First-principles data

Formula & Symmetry & System & Theory & Remark & Result \\
\hline
Sn2AuCu2Ag(010) slab & Cmcm, orthorhombic & film thickness 12.6 Å & HISS & doubtful & work function 4.46 eV \\
InGa2TeSe2 & P3m1 & neutral Ga vacancy (next to 1 In and 3 Se), 48-atom cell, from the pure elements & MS0 & doubtful: it includes the strain energy of another functional's geometry & formation energy 2.13 eV \\
FeCo5Au2N2 & I4/mmm & - & PBEsol & - & density of states within about 0.4 eV of the Fermi level 1.009 states/eV per atom; spin polarisation near the Fermi level -61.93 %; largest spin moment on one atom 2.406 μB; magnetocrystalline anisotropy (positive for an easy axis) -0.054 meV/atom; magnetocrystalline anisotropy per volume (positive for an easy axis) -0.799 MJ/m³; orbital moment of the most magnetic element 0.054 μB \\
Co3VTa2 & P63/mmc, hexagonal & - & PBEsol & - & formation energy -0.32 eV/atom \\
Au6AgSn & P-6m2 & neutral Au vacancy (site 2 of 2), 24-atom cell, from the pure elements & PET-MAD-S 1.6 (machine-learned potential) & - & formation energy 0.26 eV \\
avogadrite (potassium tetrafluoroborate) & - & - & HISS & - & computed band gap 11.53 eV \\
Sr3Pt7Zn2 & C2/m & - & HSE06 & - & density of states within about 0.4 eV of the Fermi level 0.350 states/eV per atom \\
SrNi4Sn2 & - & (101) film, about 8 Å thick, with Pt for the outermost Ni & rev-vdW-DF2 & - & computed band gap 0.00 eV \\
Zn3Cd2S2Se3 & R3m, rhombohedral & - & PET-OMAD-S (machine-learned potential) & - & elastic constant C44 20.29 GPa; Poisson's ratio (Hill average) 0.331; longitudinal speed of sound in a polycrystal 4.219 km/s; transverse speed of sound in a polycrystal 2.122 km/s; elastic Debye temperature 248.2 K \\
La4SbSeS2 & Pmmm, orthorhombic & - & r2SCAN & - & mean distance from S to its 6 nearest neighbours 3.066 Å \\
CsK2ScP2O8 & P-3m1 & neutral H interstitial, 28-atom cell, from the pure elements & SOGGA & doubtful: it includes the strain energy of another functional's geometry & formation energy 2.63 eV \\
LaRuIn4 & Pmma & - & PBEsol & - & bulk modulus 82 GPa \\
SnTiK2O6 & P4mm, tetragonal & indium at the tin position, site fraction 1/4 & HSE06 & - & density of states within about 0.4 eV of the Fermi level 0.144 states/eV per atom; spin polarisation near the Fermi level -89.23 %; net spin moment of the cell 9 μB; largest spin moment on one atom 0.680 μB \\
ordered Sn0.5Ge0.5 & P21, monoclinic & - & HSE06 & - & computed band gap 0.43 eV \\
Cu3SbS4 & Pmn21, orthorhombic & - & HISS & - & density of states within about 0.4 eV of the Fermi level 0.004 states/eV per atom \\
ZrCd & P4/nmm & - & LDA & - & density of states within about 0.2 eV of the Fermi level 0.735 states/eV per atom; mean Fermi velocity 3.871 10⁵ m/s \\
La4Te7 & Cmm2, orthorhombic & iodine at the tellurium position (5-fold site), site fraction 1/21 & r2SCAN & doubtful & substitution energy 0.07 eV \\
B2PSb(11-20) slab & R3m, rhombohedral & film thickness 6.9 Å & rSCAN & doubtful: it includes the strain energy of another functional's geometry & surface energy 1.19 J/m2 \\
ZnCd4S4Se & Cm, monoclinic & - & r2SCAN & - & lattice constant a 7.140 Å; lattice constant b 4.123 Å; lattice constant c 17.04 Å \\
AlMo2C(11-20) slab & R3m, rhombohedral & film thickness 7.5 Å & r2SCAN & - & mean distance to the nearest neighbour 2.210 Å; distance between the film's outermost nuclei 6.307 Å; shortest distance between two atoms 1.993 Å \\
YGa6 & P4/nbm & (101) surface, 11.6 Å film & mBEEF & - & work function 4.21 eV \\
RuNiSi & Pnma & (100) surface, 8.2 Å film & PBEsol & - & density of states within about 0.2 eV of the Fermi level 1.069 states/eV per atom \\
Al2AsSb & Pmm2 & Sn substituting for Sb (site 1 of 2), 1 in 12 & r2SCAN & - & lattice constant a 4.168 Å; lattice constant b 12.66 Å; lattice constant c 5.913 Å; mean distance from the doped site to its 4 nearest neighbours 2.616 Å; change in volume per atom -0.007 % \\
InAu2(101) slab & I4/mcm, tetragonal & film thickness 6.8 Å & LDA & - & density of states within about 0.2 eV of the Fermi level 0.255 states/eV per atom \\
WPt2Ni & I4/mmm & (100) surface, 3.8 Å film & r2SCAN & - & surface energy 2.51 J/m2 \\
L12 Pt3In & Pm-3m & Cd substituting for Pt, 1 in 24 & SOGGA & - & density of states within about 0.4 eV of the Fermi level 0.612 states/eV per atom \\
AsSb5 & Cm, monoclinic & - & LDA & - & computed band gap 0.00 eV \\
Nb2Ge & I4/mcm, tetragonal & neutral interstitial nitrogen atom, 24-atom host supercell & r2SCAN & - & density of states within about 0.4 eV of the Fermi level 0.607 states/eV per atom \\
BaZnO2 & Pna21 & (100) surface, 15.8 Å film & HISS & - & electron affinity 0.55 eV \\
Sn4GeSi9 & Cm, monoclinic & neutral tin-site vacancy (site 4 of 4), vs. pure elements, 42 atoms/cell & WC & doubtful: it includes the strain energy of another functional's geometry & formation energy 1.42 eV \\
SrHfZr2N4 & R3m & Pb substituting for Zr (site 2 of 2), 1 in 8 & vdW-DF3-opt1 & doubtful & density of states within about 0.4 eV of the Fermi level 0.244 states/eV per atom \\
Sc2PS & Pmmn & - & PET-OMAD-S (machine-learned potential) & - & volume 17.6 Å³/atom \\